SbInO<sub>3</sub> (Pna2<sub>1</sub>, orthorhombic) was studied in DFT (PBEsol), where its lowest optical phonon frequency at Γ (imaginary shown as negative) equals 69.02 cm-1, its ε<sub>∞</sub> (isotropic average) equals 5.936 and its mean long-wavelength refractive index equals 2.436.
Within DFT (r2SCAN), Rh<sub>4</sub>CuAl<sub>5</sub> (P4/mmm, tetragonal) is found to have a mean density of states in a window of roughly ±0.2 eV centred on E<sub>F</sub> of 0.226 states/eV per atom.
LaScGa<sub>2</sub> (P4/mmm, tetragonal) (+0.5% uniaxial strain along [001]) was studied in PET-MAD-S 1.6 (machine-learned potential), where its lowest optical phonon frequency at Γ (imaginary shown as negative) equals 74.85 cm-1.
Within LAK, V<sub>2</sub>SiMoC<sub>4</sub> (P3m1, trigonal) is found to have a mean density of states in a window of roughly ±0.2 eV centred on E<sub>F</sub> of 0.473 states/eV per atom.